With r2SCAN+rVV10, we obtain for ZrO2:Si (6.25 cat%) in the monoclinic P21/c phase (clamped to the polar phase's (001) plane at -2% biaxial strain, in its own lowest orientation, one quasi-random Zr30Si2O64 cell) (remark: not checked against measurements; the monoclinic phase is strongly distorted) a shortest edge length of the pseudo-cubic unit cell of 4.948 Å, an intermediate pseudo-cubic cell parameter of 5.200 Å and a longest edge of the pseudocubic cell of 5.438 Å.

Calculations on Sr-doped monoclinic ZrO2 (P21/c) with Sr on 3.12% of cation sites and charge-compensating vacancies on 1.56% of O sites (stress-free, one quasi-random Zr31SrO63 cell) with PBEsol (remark: not checked against measurements) yield a shortest edge length of the pseudo-cubic unit cell of 5.139 Å, an intermediate pseudo-cubic cell parameter of 5.223 Å and a longest edge of the pseudocubic cell of 5.308 Å.

Calculations on monoclinic (P21/c) ZrO2 with Ge on 12.5% of the cation sites, with the dopants filling adjacent cation planes in turn, normal to the polar phase's a axis (stress-free, Zr28Ge4O64 cell) with PBEsol (remark: not checked against measurements) yield a shortest edge length of the pseudo-cubic unit cell of 5.109 Å, an intermediate pseudo-cubic cell parameter of 5.114 Å and a longest edge of the pseudocubic cell of 5.317 Å.

Calculations on the tetragonal (P42/nmc) phase of Hf0.5Zr0.5O2 with cation-site Y on 3.12% of cation sites and anion-site H on 1.56% of anion sites (stress-free, one quasi-random Zr16Hf15YO63H cell) with LDA (remark: not checked against measurements) yield a shortest edge length of the pseudo-cubic unit cell of 5.023 Å, an intermediate pseudo-cubic cell parameter of 5.025 Å and a longest edge of the pseudocubic cell of 5.108 Å.

With PBEsol, we obtain for Sr-doped monoclinic Hf0.5Zr0.5O2 (P21/c) with Sr on 3.12% of cation sites and charge-compensating vacancies on 1.56% of O sites (clamped to the polar phase's (001) plane at +1% biaxial strain, in its own lowest orientation, one quasi-random Zr16Hf15SrO63 cell) (remark: not checked against measurements) a shortest edge length of the pseudo-cubic unit cell of 5.090 Å, an intermediate pseudo-cubic cell parameter of 5.252 Å and a longest edge of the pseudocubic cell of 5.305 Å.

With LDA, we obtain for polar orthorhombic (Pca21) ZrO2 with Al on 6.25% of the cation sites and compensating vacancies on 1.56% of the O sites (clamped to the polar phase's (111) plane at +1% biaxial strain, in its own lowest orientation, one quasi-random Zr30Al2O63 cell) (remark: not checked against measurements) a shortest edge length of the pseudo-cubic unit cell of 5.013 Å, an intermediate pseudo-cubic cell parameter of 5.022 Å and a longest edge of the pseudocubic cell of 5.216 Å.

With HSE06, we obtain for the P21/c monoclinic phase of ZrO2 with Ga dopants on 6.25% of cation sites and Ta co-dopants on 6.25% (stress-free, one quasi-random Zr28Ga2Ta2O64 cell) (remark: not checked against measurements) a shortest edge length of the pseudo-cubic unit cell of 5.124 Å, an intermediate pseudo-cubic cell parameter of 5.152 Å and a longest edge of the pseudocubic cell of 5.327 Å.

With HSE06, we obtain for monoclinic (P21/c) ZrO2 with Gd on 6.25% of the cation sites, Ce on 3.12% of the cation sites and compensating vacancies on 1.56% of the O sites (stress-free, one quasi-random Zr29Gd2CeO63 cell) (remark: not checked against measurements) a shortest edge length of the pseudo-cubic unit cell of 5.182 Å, an intermediate pseudo-cubic cell parameter of 5.225 Å and a longest edge of the pseudocubic cell of 5.343 Å.

Calculations on tetragonal (P42/nmc) ZrO2 with Y on 18.8% of the cation sites and compensating vacancies on 4.69% of the O sites (stress-free, one quasi-random Zr26Y6O61 cell) with PBEsol (remark: nearer to cubic than to tetragonal) yield a shortest edge length of the pseudo-cubic unit cell of 5.124 Å, an intermediate pseudo-cubic cell parameter of 5.127 Å and a longest edge of the pseudocubic cell of 5.130 Å.

Calculations on tetragonal (P42/nmc) HfO2 with Tb on 12.5% of the cation sites and compensating vacancies on 3.12% of the O sites (stress-free, one quasi-random Hf28Tb4O62 cell) with LDA (remark: not checked against measurements; the tetragonal cell is distorted, and is tetragonal only on average) yield a shortest edge length of the pseudo-cubic unit cell of 5.060 Å, an intermediate pseudo-cubic cell parameter of 5.061 Å and a longest edge of the pseudocubic cell of 5.078 Å.

With HSE06, we obtain for Nd-doped monoclinic ZrO2 (P21/c) with Nd on 6.25% of cation sites and charge-compensating vacancies on 1.56% of O sites (stress-free, one quasi-random Zr30Nd2O63 cell) (remark: not checked against measurements) a shortest edge length of the pseudo-cubic unit cell of 5.176 Å, an intermediate pseudo-cubic cell parameter of 5.231 Å and a longest edge of the pseudocubic cell of 5.344 Å.

Calculations on baddeleyite-type (P21/c) Hf0.5Zr0.5O2 with 1.56% of O sites left empty and no charge compensation of the vacancies (clamped to the polar phase's (111) plane at +2% biaxial strain, in its own lowest orientation, one quasi-random Hf16Zr16O63 cell) with LDA (remark: not checked against measurements) yield a shortest edge length of the pseudo-cubic unit cell of 4.900 Å, an intermediate pseudo-cubic cell parameter of 5.046 Å and a longest edge of the pseudocubic cell of 5.282 Å.

Calculations on tetragonal ZrO2 (P42/nmc) with cation sites 6.25% occupied by Si and O sites 1.56% vacant, uncompensated (stress-free, one quasi-random Zr30Si2O63 cell) with PBEsol (remark: not checked against measurements) yield a shortest edge length of the pseudo-cubic unit cell of 5.049 Å, an intermediate pseudo-cubic cell parameter of 5.059 Å and a longest edge of the pseudocubic cell of 5.152 Å.

Calculations on monoclinic (P21/c) Hf0.5Zr0.5O2 with Mg on 6.25% of the cation sites and compensating vacancies on 3.12% of the O sites (clamped to the polar phase's (001) plane at -2% biaxial strain, in its own lowest orientation, one quasi-random Hf15Zr15Mg2O62 cell) with LDA (remark: not checked against measurements) yield a shortest edge length of the pseudo-cubic unit cell of 4.902 Å, an intermediate pseudo-cubic cell parameter of 5.063 Å and a longest edge of the pseudocubic cell of 5.318 Å.

Calculations on (Ga, V)-codoped t-Hf0.5Zr0.5O2 (P42/nmc) with dopants on 9.38% and 9.38% of cation sites, respectively (stress-free, one quasi-random Hf13Zr13Ga3V3O64 cell) with LDA (remark: not checked against measurements; the tetragonal cell is distorted, and is tetragonal only on average) yield a shortest edge length of the pseudo-cubic unit cell of 4.982 Å, an intermediate pseudo-cubic cell parameter of 4.994 Å and a longest edge of the pseudocubic cell of 5.183 Å.

Calculations on Al,F-codoped monoclinic ZrO2 (P21/c) with Al on 3.12% of cation sites and F on 1.56% of anion sites (stress-free, one quasi-random Zr31AlO63F cell) with PBEsol (remark: not checked against measurements) yield a shortest edge length of the pseudo-cubic unit cell of 5.125 Å, an intermediate pseudo-cubic cell parameter of 5.186 Å and a longest edge of the pseudocubic cell of 5.311 Å.

With PBEsol, we obtain for Pca2₁ ZrO2 with 3.12% Mg on cation sites, compensated by vacancies on 1.56% of O sites (clamped to the polar phase's (001) plane at -2% biaxial strain, in its own lowest orientation, one quasi-random Zr31MgO63 cell) (remark: not checked against measurements) a shortest edge length of the pseudo-cubic unit cell of 4.948 Å, an intermediate pseudo-cubic cell parameter of 5.143 Å and a longest edge of the pseudocubic cell of 5.271 Å.

Calculations on Y,Sc-codoped t-ZrO2 (P42/nmc) with 6.25% Y and 6.25% Sc on the cation sublattice and 3.12% of O sites vacant for charge compensation (stress-free, one quasi-random Zr28Y2Sc2O62 cell) with LDA (remark: not checked against measurements) yield a shortest edge length of the pseudo-cubic unit cell of 5.047 Å, an intermediate pseudo-cubic cell parameter of 5.054 Å and a longest edge of the pseudocubic cell of 5.074 Å.

With PBEsol, we obtain for orthorhombic Pca2₁ HfO2 (clamped to the polar phase's (011) plane at +3% biaxial strain, in its own lowest orientation) (remark: not checked against measurements) a shortest edge length of the pseudo-cubic unit cell of 5.030 Å, an intermediate pseudo-cubic cell parameter of 5.073 Å and a longest edge of the pseudocubic cell of 5.385 Å.

With r²SCAN, we obtain for Ga-doped antipolar orthorhombic Pbca Hf0.5Zr0.5O2 with 6.25% Ga on the cation sites and 1.56% charge-compensating O vacancies on the O sites (clamped to the polar phase's (001) plane at +3% biaxial strain, in its own lowest orientation, one quasi-random Hf15Zr15Ga2O63 cell) (remark: not checked against measurements) a shortest edge length of the pseudo-cubic unit cell of 4.898 Å, an intermediate pseudo-cubic cell parameter of 5.189 Å and a longest edge of the pseudocubic cell of 5.422 Å.

Calculations on antipolar Pbca Hf0.5Zr0.5O2 co-doped with 12.5% Gd and 6.25% Si on the cation sublattice and charge-compensated by 3.12% vacancies on the O sublattice (stress-free, one quasi-random Hf13Zr13Gd4Si2O62 cell) with PBEsol (remark: not checked against measurements) yield a shortest edge length of the pseudo-cubic unit cell of 5.068 Å, an intermediate pseudo-cubic cell parameter of 5.103 Å and a longest edge of the pseudocubic cell of 5.201 Å.

With r2SCAN+rVV10, we obtain for antipolar orthorhombic (Pbca) HfO2 with In on 12.5% of the cation sites and Nb on 12.5% of the cation sites (stress-free, one quasi-random Hf24In4Nb4O64 cell) (remark: not checked against measurements) a shortest edge length of the pseudo-cubic unit cell of 4.984 Å, an intermediate pseudo-cubic cell parameter of 5.048 Å and a longest edge of the pseudocubic cell of 5.213 Å.

With PBEsol, we obtain for neodymium-doped tetragonal ZrO2 (space group P42/nmc) with Nd on 6.25% of its cation sites and compensating vacancies on 1.56% of its O sites (clamped to the polar phase's (111) plane at 0% biaxial strain, in its own lowest orientation, one quasi-random Zr30Nd2O63 cell) (remark: not checked against measurements; the tetragonal cell is distorted, and is tetragonal only on average) a shortest edge length of the pseudo-cubic unit cell of 5.102 Å, an intermediate pseudo-cubic cell parameter of 5.128 Å and a longest edge of the pseudocubic cell of 5.182 Å.

With r2SCAN+rVV10, we obtain for HfO2:Ti (6.25 cat%) in the monoclinic P21/c phase (clamped to the polar phase's (111) plane at +3% biaxial strain, in its own lowest orientation, one quasi-random Hf30Ti2O64 cell) (remark: not checked against measurements) a shortest edge length of the pseudo-cubic unit cell of 4.940 Å, an intermediate pseudo-cubic cell parameter of 5.115 Å and a longest edge of the pseudocubic cell of 5.300 Å.

With HSE06, we obtain for P42/nmc-phase ZrO2 with 6.25% Mo cation substitution compensated by vacancies on 3.12% of the cation sites (stress-free, one quasi-random Zr29Mo2O64 cell) (remark: not checked against measurements; the tetragonal cell is distorted, and is tetragonal only on average) a shortest edge length of the pseudo-cubic unit cell of 5.076 Å, an intermediate pseudo-cubic cell parameter of 5.097 Å and a longest edge of the pseudocubic cell of 5.223 Å.

Calculations on aluminum-doped tetragonal Hf0.75Zr0.25O2 (space group P42/nmc) with Al on 12.5% of its cation sites and compensating vacancies on 3.12% of its O sites (stress-free, one quasi-random Hf21Zr7Al4O62 cell) with PBEsol (remark: not checked against measurements; the tetragonal cell is distorted, and is tetragonal only on average) yield a shortest edge length of the pseudo-cubic unit cell of 5.035 Å, an intermediate pseudo-cubic cell parameter of 5.041 Å and a longest edge of the pseudocubic cell of 5.157 Å.

With LDA, we obtain for Pca2₁ HfO2 with 6.25% Sc on cation sites, compensated by vacancies on 1.56% of O sites (clamped to the polar phase's (001) plane at -3% biaxial strain, in its own lowest orientation, one quasi-random Hf30Sc2O63 cell) (remark: not checked against measurements) a shortest edge length of the pseudo-cubic unit cell of 4.827 Å, an intermediate pseudo-cubic cell parameter of 5.019 Å and a longest edge of the pseudocubic cell of 5.237 Å.

Calculations on antipolar orthorhombic (Pbca) HfO2 co-doped with 12.5 cat.% Sc and 12.5 cat.% Ta (stress-free, one quasi-random Hf24Sc4Ta4O64 cell) with PBEsol (remark: not checked against measurements) yield a shortest edge length of the pseudo-cubic unit cell of 4.966 Å, an intermediate pseudo-cubic cell parameter of 5.028 Å and a longest edge of the pseudocubic cell of 5.195 Å.

With PBEsol, we obtain for HfO2 (Pbcn, SG 60) with lutetium at 6.25% of cation sites, charge neutrality being kept by oxygen vacancies at 1.56% of oxygen sites (stress-free, one quasi-random Hf30Lu2O63 cell) (remark: not checked against measurements) a shortest edge length of the pseudo-cubic unit cell of 4.949 Å, an intermediate pseudo-cubic cell parameter of 5.195 Å and a longest edge of the pseudocubic cell of 5.658 Å.

Calculations on the antipolar Pbca phase of HfO2 with 50% Zr substitution on the cation sublattice (stress-free, one quasi-random Hf16Zr16O64 cell) with r2SCAN+rVV10 yield a shortest edge length of the pseudo-cubic unit cell of 5.012 Å, an intermediate pseudo-cubic cell parameter of 5.065 Å and a longest edge of the pseudocubic cell of 5.239 Å.

With LDA, we obtain for La-doped monoclinic Hf0.5Zr0.5O2 (P21/c) with La on 6.25% of cation sites and charge-compensating vacancies on 1.56% of O sites (clamped to the polar phase's (001) plane at +2% biaxial strain, in its own lowest orientation, one quasi-random Hf15Zr15La2O63 cell) (remark: not checked against measurements) a shortest edge length of the pseudo-cubic unit cell of 5.119 Å, an intermediate pseudo-cubic cell parameter of 5.123 Å and a longest edge of the pseudocubic cell of 5.330 Å.

With r²SCAN, we obtain for non-polar orthorhombic (Pbcn) ZrO2 with Sn on 18.8% of the cation sites (stress-free, one quasi-random Zr26Sn6O64 cell) (remark: not checked against measurements) a shortest edge length of the pseudo-cubic unit cell of 4.959 Å, an intermediate pseudo-cubic cell parameter of 5.225 Å and a longest edge of the pseudocubic cell of 5.714 Å.